{"formula": "Cu2O(100) with 5.6 bridging OH per nm² (a model of copper's native oxide)", "case": "TiCl4 adsorbed, 1.43 nm² cell", "xc": "transition-state theory on r²SCAN+rVV10", "remark": "not checked against measurements; includes a rearrangement of the surface", "Arrhenius desorption activation energy of the intact molecule at 250 °C [eV]": 1.23, "log10 of the pre-exponential factor for molecular desorption in s⁻¹ at 250 °C": 16.6, "base-10 logarithm of the rate constant for desorption of the intact molecule in s⁻¹ at 150 °C": 1.8, "base-10 logarithm of the rate constant for desorption of the intact molecule in s⁻¹ at 250 °C": 4.7, "base-10 logarithm of the rate constant for desorption of the intact molecule in s⁻¹ at 350 °C": 6.6, "base-10 logarithm of the rate constant for desorption of the intact molecule in s⁻¹ at 450 °C": 7.9}
{"formula": "Si(111), with one H on each top Si atom", "case": "F atom (in ClF, which has no bond to the surface; bonded to Cl) of reacted ClF3 (split into ClF (with no bond to the surface) and 2 × F (on Si)), coverage 0.87 per nm²", "xc": "PBEsol ΔSCF on r²SCAN+rVV10 geometries", "remark": "not checked against measurements; other products may be lower; less sure, as electrons probably drifted into a level that the hole pulls down; a charge-transfer final state, so the main line may lie higher", "chemical shift ΔEb of the F 1s photoelectron line against its mean position for the different Cl-bonded F atoms in ClF3 vapour [eV]": -3.66}
{"formula": "amorphous Si3N4 surface with 4.3 NH2 nm⁻² and 4.3 NH nm⁻²", "case": "HfI4 adsorbed on a full inhibitor layer of acetic acid (bound by AcOH + NH2* → C2H3O2* + NH3; 4.3 per nm²), supercell area of 1.16 nm²", "xc": "r²SCAN+rVV10", "remark": "one patch of a glass that a learned potential made; the slab has a lower form", "shortest distance from the molecule's Hf to an inhibitor's O [angstrom]": 2.14, "precursor Hf height above the top non-hydrogen atom of the undisturbed layer [angstrom]": 0.9, "q_Bader of the adsorbed molecule [e]": 0.00}
{"formula": "amorphous In-Zn oxide (In:Zn = 2:1)", "case": "O atom (bonded to 1 In and 3 Zn at 1.91 to 2.22 Å), defect-free, quenched sample 1", "xc": "r2SCAN meta-GGA", "remark": "such values missed their lab check; a learned potential made the glass", "C_Q(¹⁷O) [MHz]": 2.89, "η (EFG)": 0.36}
{"formula": "Ca-Ge co-doped wurtzite GaN with 8.33% Ca and 8.33% Ge on the cation sites", "case": "0 GPa, Ga40Ca4Ge4N48 quasirandom supercell, single configuration", "xc": "r²SCAN+rVV10", "remark": "the same calculation in HSE06 missed its lab check", "calculated E_gap (counting any defect levels) [eV]": 1.77}
{"formula": "amorphous InGaZnO4 (a-InGaZnO4)", "case": "Ga atom (bonded to 4 O; 3.40 Å from the defect) at interstitial H (charge -1; as H on metal; nearest metals In at 1.9 Å, In at 2.2 Å, Ga at 2.6 Å, Ga at 2.6 Å and Zn at 2.8 Å)", "xc": "r2SCAN meta-GGA", "remark": "not checked against measurements; a learned potential made the glass; usually not the lowest form at this charge; without the cell's charged background, about 0.2 eV higher per unit of positive charge; with the core hole its sign may differ", "initial-state Ga 1s binding energy relative to the average for gallium in the defect-free film [eV]": 0.08, "initial-state chemical shift of the Ga 1s XPS binding energy from the same atom's defect-free value [eV]": -0.01}
{"formula": "amorphous hydrogenated silicon carbonitride (a-SiCN:H) containing 21 at.% hydrogen (Si46N32C26H28 model)", "case": "one NO molecule, at the saddle point of the hop through one cell's limiting aperture, centered 1.83 Å from the closest atom of the undeformed glass, nearest contact O–H 1.93 Å", "xc": "r²SCAN+rVV10", "remark": "the glass is a bond-switching model; the search can miss sites where the gas takes an electron or reacts; for the intact gas, which may also react with the glass; the gas reacts beyond the saddle", "maximum guest harmonic frequency in the frozen-host approximation [cm^-1]": 1780, "2nd highest harmonic frequency of the guest (host atoms fixed) [cm^-1]": 370, "3rd highest harmonic frequency of the guest (host atoms fixed) [cm^-1]": 310, "4th highest harmonic normal-mode frequency of the gas species with the glass network fixed [cm^-1]": 160, "5th highest harmonic normal-mode frequency of the gas species with the glass network fixed [cm^-1]": 150}
{"formula": "H-terminated Si(001)-(2×1) with a subsurface Ge neighbour (one atom, just below the reaction site)", "case": "reaction H* + H* → H2(g) (recombinative desorption) at neighbouring atoms of two dimers in one row (Si-H and Si-H), surface supercell of 2.36 nm²", "xc": "rev-vdW-DF2//r²SCAN+rVV10", "remark": "r2SCAN+rVV10 missed its lab check on barriers", "activation barrier [eV]": 2.08, "reverse activation energy from the adsorbed products [eV]": -0.09, "energetic span of the reaction path, desorption included (largest rise from any state to a later one) [eV]": 2.25}
{"formula": "gas-phase reaction SiF3(NEt2) → SiHF3 + EtN=CHMe", "xc": "CCSD(T)//PBE0-D3(BJ)", "remark": "not checked against measurements", "enthalpy of activation at 298 K (one step) [kJ/mol]": 304.7}
{"formula": "gas-phase dissociative electron attachment e⁻ + GeMe(NH2)3 → Ge(NH2)3⁻ + CH3", "xc": "B2GP-PLYP-D3(BJ)//ωB97X-D3(BJ)", "remark": "not checked against measurements", "thermodynamic threshold (T = 0 K) [eV]": 1.83}
{"formula": "SiH3 adsorption complex on clean Mo(110)", "case": "intact molecule, surface coverage 0.89 nm^-2", "xc": "vdW-DF2", "remark": "the same calculation in r2SCAN+rVV10 missed its lab check; at best metastable, as a reacted form is lower in r2SCAN+rVV10", "energy of adsorption, negative when adsorption is favorable [eV]": -2.82}
{"formula": "gaseous RuBr2(CO)3", "case": "name: dibromotricarbonylruthenium", "xc": "ωB97X-D3(BJ)", "centre-to-ligand Ru–Br distance [angstrom]": 2.446, "distance from the Ru centre to the nearest ligand C atom [angstrom]": 1.829, "longest center-to-ligand Ru–C distance [angstrom]": 1.927, "Br–Ru–Br interatomic angle [°]": 91, "Br-Ru-C bond angle (min.) [°]": 85, "∠(Br–Ru–C)_max [°]": 171}
{"formula": "isolated neutral Li–Ar atom pair", "case": "most stable electronic state found, E = 0 for the dissociated atoms", "xc": "scalar-relativistic MP2", "remark": "not checked against measurements", "interatomic potential energy U(r) at r = 0.25 Å [eV]": 910.5, "interatomic potential energy U(r) at r = 0.3 Å [eV]": 632.7, "interatomic potential energy U(r) at r = 0.35 Å [eV]": 449.0, "interatomic potential energy U(r) at r = 0.4 Å [eV]": 324.8, "interatomic potential energy U(r) at r = 0.45 Å [eV]": 239.9, "interatomic potential energy U(r) at r = 0.5 Å [eV]": 181.2}
{"formula": "gaseous ZrO2⁺", "case": "doublet, cation of: zirconium dioxide", "xc": "ωB97X-D3(BJ)", "Hirshfeld charge on Zr [e]": 1.46, "lowest Hirshfeld partial charge on any O atom [e]": -0.31, "most positive oxygen Hirshfeld atomic charge [e]": -0.15, "spin population (Hirshfeld) of the zirconium atom": -0.05, "minimum O atomic spin population (Hirshfeld)": 0.15, "maximum Hirshfeld atomic spin population for O": 0.90}
{"formula": "clean Ir(111) surface", "case": "surface Ir atom (bonded to 9 Ir, and to Ga of the adsorbate; level with the adsorbate-free surface's top heavy atom; one of 3 alike) beside the adsorbed product of the step GaMe3 → GaMe2* + Me*, coverage 0.98 × 10¹⁴ cm⁻²", "xc": "r²SCAN+rVV10", "remark": "the product may have lower forms", "smallest bond length d(Ir–Ir) [angstrom]": 2.68, "max. Ir-Ir bond distance [angstrom]": 2.74, "Ir–Ga(ads) bond length [angstrom]": 2.65}
{"formula": "monoclinic HfO2", "sg": "P21/c", "case": "Nb on Hf's site next to a vacancy of O, on the O site with 4 Hf neighbours at a mean 2.20 Å, net spin 1 μB at charge -2 and 2 μB at charge -3, in a metastable form at charge -3", "xc": "r2SCAN meta-GGA", "remark": "one charge would lose its carrier to a band; from an extrapolated curve; such barriers missed their lab check, and real ones can be far lower", "ΔEb for e⁻ capture (Marcus), initial charge state -2 [eV]": 0.32}
{"formula": "amorphous In-Zn mixed oxide with a molar In-to-Zn ratio of 1:3", "case": "O atom (bonded to 4 Zn at 1.93 to 2.39 Å), undefected host, quenched structure no. 2", "xc": "r2SCAN meta-GGA", "remark": "such values missed their lab check; a learned potential made the glass", "C_Q(¹⁷O) [MHz]": -1.30, "η (EFG)": 0.85}
{"formula": "Ge-site-doped SiGe (F-43m) with 3.7×10²⁰ Bi atoms per cm³ (1.56% of that sublattice)", "case": "long-range-ordered alloy, regularly spaced neutral dopants, constrained to the pristine r2SCAN cell", "xc": "r2SCAN meta-GGA", "remark": "not checked against measurements", "mean linear eigenstrain of the cell [%]": 0.160, "Δa/a per unit doping concentration [Å^3]": 4.37, "calculated lattice-strain contribution to the doping-induced band gap change [eV]": 0.007}
{"formula": "gas-phase dissociative electron attachment e⁻ + ReMe4 → ReMe3 + CH3⁻", "xc": "CCSD(T)//ωB97X-D3(BJ)", "remark": "not checked against measurements", "thermodynamic threshold (T = 0 K) [eV]": 2.60}
{"formula": "Sr-doped polar orthorhombic ZrO2 (Pca2₁) with Sr on 6.25% of cation sites and charge-compensating vacancies on 3.12% of O sites", "case": "(001)-oriented film, ε = -2% (biaxial), one Zr30Sr2O62 special quasirandom structure, monodomain, x1 along the long cell axis, x3 along P referenced to fluorite", "xc": "DFT (PBEsol)", "remark": "not checked against measurements", "e31 piezoelectric coefficient [C/m²]": -0.46, "e32 piezoelectric coefficient [C/m²]": -2.17, "e15 piezoelectric coefficient [C/m²]": -0.05, "e24 piezoelectric coefficient [C/m²]": 0.69}
{"formula": "α-cristobalite SiO2(101) with 4.9 single silanols per nm²", "case": "band of the O-H stretch of hydrogen-bonded OH bonded to Si (2 modes per cell) at the reacting site before the step Hf-O-H* + SiCl4 → Hf-O-SiCl3* + HCl (earlier: HfCl4 binds at O-H and loses Cl as HCl, then H2O replaces the grafted group's Cl with OH, releasing HCl (three times)), 1.6 nm² cell", "xc": "DFT (PBEsol)", "remark": "such values missed their lab check in r2SCAN+rVV10", "intensity-weighted band centre (harmonic) [cm^-1]": 3069}
{"formula": "the aqueous cleavage of the Ti-N bond of Ti(OH)3-NH2 (a cluster model of the oxidised surface of a nitride of Ti) by H3PO4", "case": "3 further explicit waters, etchant at 1 mol/L, a path on which the metal first binds the new group", "xc": "r²SCAN-D4/SMD//B3LYP-D4", "remark": "this method missed its lab check; includes the metal's uptake of water; the metal may hold too few waters", "G_rel of the reactant complex (RC) at 25 °C, with the infinitely separated reactants set to zero [kJ/mol]": -25.4, "relative Gibbs energy of TS1 (Ti-O formation, 25 °C, separated reactants taken as zero) [kJ/mol]": -19.0, "ΔG for forming the first intermediate, with the bond unbroken and a new non-water ligand on the metal, from the separate reactants at 25 °C [kJ/mol]": -58.4, "Gibbs energy at 25 °C of the second transition state, where the titanium–oxygen bond forms, referenced to infinitely separated reactants [kJ/mol]": -30.7, "relative Gibbs energy ΔG of INT2 (bond uncleaved, incoming non-water group bound to the metal, 25 °C, separated reactants as zero) [kJ/mol]": -60.1, "Gibbs energy of the third activated complex (breaking of the Ti-N bond and transfer of H) minus that of the separated reactants at 25 °C [kJ/mol]": -21.8}
{"formula": "SrRuO3/t-PbTiO3 (P4mm)/SrRuO3 (001) junction with SrO-terminated electrodes at zero bias (short circuit)", "case": "25 cation planes thick, ending in TiO2, cubic perovskite SrRuO3 strained to fit the film, abrupt single-domain model, at the interface that the polarization points away from", "xc": "r²SCAN+rVV10", "remark": "not checked against measurements", "Ti(film)–O(electrode) contacts per unit interface area [per nm²]": 6.6, "shortest distance from a film titanium atom to an electrode oxygen atom [angstrom]": 2.19, "average Ti(film)–O(electrode) bond length [angstrom]": 2.19, "O(film)–Sr(electrode) contacts per unit interface area [per nm²]": 26.6, "shortest distance from a film oxygen atom to an electrode strontium atom [angstrom]": 2.58, "average O(film)–Sr(electrode) bond length [angstrom]": 2.58}
{"formula": "hydroxylated wurtzite ZnO(0001) with a bridging OH density of 5.6 × 10¹⁴ cm⁻²", "case": "O atom (bonded to Mo, and to Zn of the surface) of intact adsorbed MoO2Cl2, coverage 0.92 × 10¹⁴ cm⁻²", "xc": "r²SCAN ΔSCF on r²SCAN+rVV10 geometries", "remark": "not checked against measurements; the slab has an unscreened polarization field; partly dissociated, with a bond stretched by over 18%; a bond of the surface opens", "O 1s CLS vs. Mo-bonded O in gas-phase MoO2Cl2 [eV]": -4.49, "initial-state O 1s chemical shift referenced to Mo-bonded O in the free MoO2Cl2 molecule [eV]": -3.01, "O 1s core-level shift minus its initial-state part, relative to O bonded to Mo in gas-phase MoO2Cl2 [eV]": -1.48}
{"formula": "gaseous BiCl2(NHMe)", "xc": "PBE0-D3(BJ)", "molecular dipole [D]": 3.27, "ε_HOMO [eV]": -7.31, "calculated HOMO/LUMO gap, ΔEH-L [eV]": 5.39, "vibrational zero-point energy [kJ/mol]": 146.2, "standard molar entropy S°_m(298 K) [J/(mol K)]": 396, "strongest IR band position (harmonic) [cm^-1]": 493}
{"formula": "clean W(110) surface", "case": "trimethoxy(phenyl)silane adsorbed, supercell area of 1.13 nm²", "xc": "optB88-vdW//r²SCAN+rVV10", "remark": "not checked against measurements; crowded by its periodic images", "non-dissociative adsorption energy (negative if bound) [eV]": -3.76}
{"formula": "polar o-phase (Pca21) Hf0.5Zr0.5O2 containing uncompensated O vacancies at a site concentration of 3.12%", "case": "(111) film, biaxial strain ε = -2%, one quasi-random cation arrangement in a Hf16Zr16O62 cell", "xc": "r²SCAN+rVV10", "cell volume normalised by the number of cation sites [Å^3]": 32.56, "mean displacement of the anions along the polar axis from the cubic fluorite positions [angstrom]": 0.320, "average in-plane stress (positive = tensile, negative = compressive) [GPa]": -8.5}
{"formula": "gas-phase dissociation AuMe2 → AuMe + CH3", "xc": "PBE0-D3(BJ)//ωB97X-D3(BJ)", "remark": "not checked against measurements", "BDE(0 K) [eV]": 1.12}
{"formula": "monoclinic HfO2(001)/amorphous SiO2 stack", "case": "Hf atom (bonded to 6 O at 1.88 to 2.73 Å; 2.6 Å from the defect's centre; 0.7 Å into the monoclinic HfO2 from the interface) at an O vacancy (charge +2; 2.6 Å into the monoclinic HfO2 from the interface) in a stack", "xc": "HSE06 hybrid DFT", "remark": "one small model of the interface", "net charge on Hf from ground-state IAO population analysis [e]": 1.59}
{"formula": "amorphous Al2O3 surface with an OH density of 7.2 nm⁻²", "case": "reaction O-H* + MoO2Cl2 → O-MoO2Cl* + HCl at a full inhibitor layer of hexafluoroacetylacetone (enol) (bound by Hhfac + OH* → C5HO2F6* + H2O; 2.7 per nm²), less one molecule per cell,, supercell area of 1.11 nm²", "xc": "r²SCAN+rVV10", "remark": "one patch of a glass that a learned potential made; the slab has a lower form", "Bader charge on the reacting O atom in the transition state [e]": -1.46, "Bader charge on the reacting H atom in the transition state [e]": 0.56, "Bader charge on the reacting Mo atom in the transition state [e]": 2.62, "Bader charge on the reacting Cl atom in the transition state [e]": -0.67}
{"formula": "zinc blende SiC", "case": "Ge in an interstitial position (Ge(i)), in the energetically most favorable arrangement on its migration route", "xc": "r2SCAN meta-GGA", "remark": "a rival form or path lies close; not checked against measurements", "relaxation volume in charge state 0 [Å^3]": 24.3}
{"formula": "the gas-phase reaction GaCl2(OtBu) → GaCl(OtBu) + Cl", "xc": "PBE0-D3(BJ)", "remark": "not checked against measurements", "bond-breaking enthalpy at 298 K [kJ/mol]": 402.1, "reaction entropy change at 298 K, 1 bar [J/(mol K)]": 140}